1. V_O filled by two H in amorphous In-Ga-Zn-O, In:Ga:Zn = 1:1:2, avg. over sites: DD-PBE0 (remark: a learned potential made the glass; not checked against measurements) transition level ε(2+/0) measured down from the CBM 0.06 eV, energy separation EC − ET for the +2/0 transition, each charge state having made any downhill hop 0.14 eV
2. amorphous Al2O3 surface with an OH density of 7.2 nm⁻², reaction O-H* + Hf(NMe2)4 → O-Hf(NMe2)3* + HNMe2 (Hf(NMe2)4 = tetrakis(dimethylamido)hafnium) at a full inhibitor layer of aniline (bound by aniline + OH* → C6H6N* + H2O; 4.5 per nm²), cell footprint 1.11 nm², gas pressure set to 10 Pa: transition-state theory on rev-vdW-DF2//r2SCAN+rVV10 (remark: not checked against measurements; from a constrained structure, not a true saddle; one patch of a glass that a learned potential made; the slab has a lower form; with estimated vibrations) log10 of the rate constant from the adsorbed state in s⁻¹ at 250 °C -90.4
3. Nb, cobalt-vacancy complex (Co_Nb–V_Nb), most stable configuration on the diffusion path: DFT (PBEsol) m_loc (solute) 0.0 μ_B, ΔM_tot (defective minus pristine cell) 0.0 μ_B
4. lithium gold antimonide (Li2AuSb) [F-43m], crystal structure from r2SCAN: r2SCAN+SOC (remark: the lattice has imaginary phonons at 295 K in one or more functionals) Fermi velocity averaged over the Fermi surface 5.78 ×10⁵ m/s
5. α-cristobalite SiO2(101) surface with a single-silanol density of 4.9 nm⁻², reaction O-GaMe2* → O-Ga(CH2)* + CH4 (hydrogen transfer between ligands; following O-H* + GaMe3 → O-GaMe2* + CH4; the grafted Ga is bonded to one O and one OH of the surface), 1.63 nm² surface cell: ωB97M-V//r2SCAN+rVV10 (remark: not checked against measurements; a lower path may exist; other bonds change too) backward barrier from the adsorbed products 4.42 eV
6. Ta [Im-3m], O migration by the interstitial mechanism, under 1 bar each of H2O and H2, as if the solution stayed dilute and no compound formed: PBEsol + harmonic transition-state theory on rescaled r2SCAN geometries and vibrations (remark: the same calculation in r2SCAN missed its lab check on diffusivities; beyond the dilute limit, so only a formal value) log₁₀[Φ/(atoms m⁻¹ s⁻¹)] at 100 °C 25.0, log₁₀[Φ/(atoms m⁻¹ s⁻¹)] at 400 °C 23.0, log₁₀[Φ/(atoms m⁻¹ s⁻¹)] at 800 °C 22.1
7. bare amorphous HfO2, RuO4 adsorbed, 1.19 nm² cell: optB88-vdW//r2SCAN+rVV10 (remark: not checked against measurements; one patch of a glass that a learned potential made) molecular adsorption energy (negative if bound) -1.33 eV
8. As(NMe2)3 adsorbed on bare Cu(111), coverage 1.14 per nm², intact: r2SCAN+rVV10 shortest bond from adsorbate As to surface Cu 2.34 Å, shortest bond from adsorbate N to surface Cu 2.19 Å, largest As-N bond length change upon adsorption 0.113 Å, largest C-N bond length change upon adsorption 0.026 Å
9. wz-ZnO with a cation-site Mg concentration of 33.3%, (0001) monodomain film, in-plane biaxial strain -2%, a single quasi-random Zn32Mg16O48 configuration: DFT-LDA (remark: not checked against measurements) piezoelectric stress constant e33 1.16 C/m², piezoelectric stress constant e31 -0.76 C/m², piezoelectric stress constant e15 -0.60 C/m², effective piezoelectric stress coefficient e31,f of a clamped film -1.32 C/m²
10. N2 adsorbate on a clean NiSi(010) substrate, space group Pnma (No. 62, standard setting), b shortest, non-dissociative adsorption, θ = 0.89 nm⁻²: RPBE (remark: not checked against measurements; the thin slab distorts; the surface is metastable, as it has a lower form) adsorbate binding energy Eb (more negative = stronger binding) -0.15 eV
11. the reaction SiBrCH3* → SiCH3* + Br* on Si-terminated tetragonal MoSi2(112): rev-vdW-DF2 dTS(Si-Br), breaking bond 2.44 Å, TS imaginary mode frequency with a frozen slab (absolute value) 32 cm⁻¹, Bader charge on the adsorbate in the transition state (net) -0.14 e, E_ZPE(TS) − E_ZPE(IS) -0.01 eV
12. N vacancy with added 2 H near the interface of SiO2 on GaN(1-100), 0.5 Å deep in GaN, measured from interface 1: hybrid DFT (HSE06) (remark: one site in one model; the passivant doesn't stay bonded at the defect) total spin magnetisation in charge state +2 1 μ_B, max. Hirshfeld spin per atom (Ga, q = +2) 0.38 μ_B
13. bare (0001)-oriented ruthenium surface, Cr atom (in C4CrO4; bonded to 4 C, and to 3 Ru of the surface) of reacted Cr(CO)6 (split into C4CrO4 (on Ru) and 2 × CO (on Ru)), areal coverage of 0.99 per square nanometer: r2SCAN ΔSCF on r2SCAN+rVV10 geometries (remark: its lab check passed, but had no case like this; its calibration, in a metal, may not carry over; other products may be lower; less sure for a transition metal in a compound) Cr 2p3/2 core-electron binding energy (CEBE) from EF on a scale anchored to one measured line 573.67 eV
14. gas-phase oxidative addition of CH3OH to Pt(CH3)2 to form PtH(CH3O)(CH3)2: CCSD(T)//ωB97X-D3(BJ) (remark: the same calculation in ωB97M-V missed its lab check on activation energies; its basis overbinds saddles with such heavy atoms, so the barrier is probably too low) enthalpy barrier at 298 K with respect to the free reactants on the singlet potential energy surface 60.0 kJ/mol
15. tungsten oxide (W17O47) [P2/m]: r2SCAN+rVV10//rev-vdW-DF2 (remark: not checked against measurements; open d shells are described poorly without a U) E_form -2.32 eV/atom
16. SO2 adsorbed on Si(100)-(2×1), with one H on each dimer atom, coverage 0.85 per nm², intact: ωB97M-V//r2SCAN+rVV10 (remark: not checked against measurements; at best metastable, as a reacted form is lower in r2SCAN+rVV10) adsorbate binding energy Eb (more negative = stronger binding) -0.25 eV
17. Ga2O3 (amorphous), O atom (bonded to 2 Ga; to 4 Ga without the defect; 1.98 Å from the defect) at an O vacancy (charge +2; the missing O was bonded to 4 Ga; nearest metals Ga at 1.9 Å, Ga at 2.1 Å, Ga at 2.4 Å, Ga at 2.6 Å and Ga at 3.1 Å): DFT (r2SCAN) (remark: not checked against measurements; a learned potential made the glass; without the cell's charged background, about 0.2 eV higher per unit of positive charge; with the core hole its sign may differ) O 1s binding energy shift without final-state effects, relative to the O average in the defect-free film -0.04 eV, initial-state ΔBE(O 1s) vs. the same atom without the defect 0.37 eV
18. uncovered (111) face of CoSi2 with a terminal silicon–cobalt–silicon trilayer, Hf atom (bonded to 4 N, and to 3 Co of the surface) of intact adsorbed Hf(NMe2)4, areal coverage of 0.91 per square nanometer: r2SCAN+rVV10 smallest bonded Hf–N distance 2.08 Å, Hf-N bond length (max) 2.29 Å, shortest Hf–Co bond length to the surface 3.20 Å, maximum Hf–Co bond distance to the substrate 3.26 Å, vertical position with respect to the top non-H surface atom prior to adsorption 1.8 Å
19. gas-phase EI fragmentation AlCl(OH) + e⁻ → [Al(OH)]⁺ + Cl + 2e⁻: PBE0-D3(BJ)//ωB97X-D3(BJ) (remark: not checked against measurements) thermochemical threshold at 0 K 11.99 eV
20. monoclinic P21/c Hf0.5Zr0.5O2 with 6.25% cation-site Y doping and 1.56% of O sites vacant for charge compensation, in-plane lattice fixed to the polar phase's (001) plane at +3% biaxial strain, most stable orientation of this phase, one Hf15Zr15Y2O63 special quasirandom structure: r2SCAN+rVV10 mean Born effective charge on Y atoms 3.91 e, mean Born effective charge on Hf atoms 5.13 e, mean Born effective charge on Zr atoms 5.21 e, mean Born effective charge on O atoms -2.58 e
21. amorphous In-Ga oxide (In:Ga = 3:1), O atom (bonded to 3 In; 3.60 Å from the defect) at an O vacancy (charge +2; the missing O was bonded to 4 In; nearest metals In at 2.3 Å, In at 2.3 Å, In at 2.5 Å, In at 3.0 Å and In at 3.2 Å): DFT (r2SCAN) (remark: not checked against measurements; a learned potential made the glass; includes a lasting rearrangement of the glass; without the cell's charged background, about 0.2 eV higher per unit of positive charge; with the core hole its sign may differ) O 1s binding energy shift without final-state effects, relative to the O average in the defect-free film 0.18 eV, initial-state ΔBE(O 1s) vs. the same atom without the defect 0.46 eV
22. bare InP(110) following fluorine adsorption, 5.4 × 10¹⁴ cm⁻² F added, reaction 1/2 F2(g) → F(surface), 1.47 nm² surface cell: r2SCAN+rVV10 (remark: this method missed its lab check on metals; a rebuilt layer, which a real surface needn't reach) average reaction energy from zero to this coverage -3.55 eV, mean energy of reaction for raising the coverage from 4.1 per nm² to this value -3.69 eV
23. thermal ALD of Ir on Ir(111) using Ir(CH2CHCH2)3 and NH3, doses: 10 Pa for 2 s then 100 Pa for 10 s, with 5 s purges: a mean-field microkinetic model on RPBE//rev-vdW-DF2 (worse than guessing on published processes) (remark: this model missed its lab check; the precursor already loosens a ligand as it lands; the model has no sink for the precursor's carbon, so any that stays limits growth; no growth of Ir; that may be false, as this functional puts deposition too far uphill) net Ir growth per cycle at 100 °C 0.00 atoms/nm², net Ir growth per cycle at 200 °C 0.00 atoms/nm², net Ir growth per cycle at 300 °C 0.00 atoms/nm², net Ir growth per cycle at 400 °C 0.00 atoms/nm²
24. an isolated pair of neutral Nb and Cs atoms, lowest electronic state found, classical scattering by the repulsive part of the potential, by centre-of-mass energy: scalar-relativistic MP2 (remark: not checked against measurements; less sure, as one determinant describes the pair poorly) transport cross section at 100 eV 5.79 Å², transport cross section at 300 eV 3.63 Å², transport cross section at 1000 eV 1.96 Å², transport cross section at 3000 eV 1.05 Å²
25. N(CH3)2(ads) on HfN(100), mixed Hf–N termination, surface cell area 1.03 nm²: optB88-vdW//rev-vdW-DF2 (remark: not checked against measurements; the program warned about an electronic state) integral formation energy per adsorbate at 1.0 nm⁻² coverage, vs. CH4(g), NH3(g) and H2(g) 0.42 eV, integral formation energy per adsorbate at 1.9 nm⁻² coverage, vs. CH4(g), NH3(g) and H2(g) 0.36 eV, integral formation energy per adsorbate at 2.9 nm⁻² coverage, vs. CH4(g), NH3(g) and H2(g) 0.31 eV, integral formation energy per adsorbate at 3.9 nm⁻² coverage, vs. CH4(g), NH3(g) and H2(g) 0.30 eV, integral formation energy per adsorbate at 4.9 nm⁻² coverage, vs. CH4(g), NH3(g) and H2(g) 0.33 eV, integral formation energy per adsorbate at 5.8 nm⁻² coverage, vs. CH4(g), NH3(g) and H2(g) 0.68 eV
26. second reaction intermediate (IM2) in the aqueous-phase Si–Ge scission of the SiGe model cluster SiHF2-GeH3 by HF, 3 further explicit waters, etchant at 1 mol/L, associative path; at this point: with the bond broken and a new group on the center: ωB97M-V/SMD//B3LYP-D4 Si(central)–Ge(leaving) Wiberg index 0.04, central Si atomic charge (IAO) 1.86 e, leaving Ge atom charge (IAO) -0.33 e
27. low-density a-InGaZnO4 model with ρ = 4.75 g·cm⁻³, O atom (bonded to 1 In and 2 Ga; 2.65 Å from the defect) at an O vacancy holding one H (charge +1; as H on metal; the missing O was bonded to 2 Ga and 1 Zn; nearest metals Ga at 1.7 Å, Ga at 1.9 Å, Zn at 2.3 Å, Ga at 3.6 Å and In at 3.8 Å): DFT (r2SCAN) (remark: not checked against measurements; a learned potential made the glass; without the cell's charged background, about 0.2 eV higher per unit of positive charge; with the core hole its sign may differ) O 1s binding energy shift without final-state effects, relative to the O average in the defect-free film -0.22 eV, initial-state ΔBE(O 1s) vs. the same atom without the defect 0.31 eV
28. amorphous SiO2 capped with amorphous Al2O3, Al atom (bonded to 3 O at 1.73 to 1.88 Å; 1.6 Å from the defect's centre; 1.1 Å into the amorphous Al2O3 from the interface) at an O vacancy (charge 0; 1.2 Å into the amorphous Al2O3 from the interface) in a stack: HSE06 ΔSCF (remark: atoms' shifts narrowly missed their lab check; one small model of the interface; the frozen core made Al's shifts 12% off in test molecules) Al 2p core-level shift with respect to the mean binding energy in the interior of a-Al2O3 without the defect -0.97 eV
29. gaseous GaMe2(acac)⁻, doublet, anion of: (acetylacetonato)dimethylgallium: ωB97X-D3(BJ) Hirshfeld partial charge on gallium 0.50 e, Hirshfeld charge on each CH3 ligand -0.28 e, Hirshfeld charge on the acac ligand -0.95 e, Ga Hirshfeld spin population 0.02, Hirshfeld ρs per Me ligand 0, Hirshfeld spin population on the acetylacetonato ligand 0.97
30. the gas-phase dissociative ionization e⁻ + Hf(NEtMe)4 → Hf(NEtMe)3 + NEtMe⁺ (rearranged) + 2 e⁻: r2SCAN-D4//ωB97X-D3(BJ) (remark: not checked against measurements) thermochemical threshold at 0 K 9.18 eV
31. vacuum-separated ZrO2 (011) slab containing 8 cation planes and constructed from the non-centrosymmetric orthorhombic structure (space group Pca2_1), polar c axis, coverage of 1 HCl per 38 Å² on each face: r2SCAN+rVV10 (remark: not checked against measurements; it may have no barrier to the lower form; only metastable) distance between cation planes 1 and 2, counting from the positively polarised side 1.472 Å, distance between cation planes 2 and 3, counting from the positively polarised side 1.982 Å, distance between cation planes 3 and 4, counting from the positively polarised side 1.734 Å, distance between cation planes 4 and 5, counting from the positively polarised side 1.888 Å, distance between cation planes 5 and 6, counting from the positively polarised side 1.707 Å, distance between cation planes 6 and 7, counting from the positively polarised side 1.934 Å
32. La-Mg-Cu compound La2MgCu2 [P4/mbm], crystal structure from r2SCAN: r2SCAN+SOC Sharvin conductance per unit area through the (001) plane 0.465 ×10¹⁵ S/m², Sharvin conductance per unit area through the (100) plane 0.436 ×10¹⁵ S/m², Sharvin conductance per unit area through the (110) plane 0.422 ×10¹⁵ S/m², Sharvin conductance per unit area through the (101) plane 0.469 ×10¹⁵ S/m², Sharvin conductance per unit area through the (111) plane 0.465 ×10¹⁵ S/m²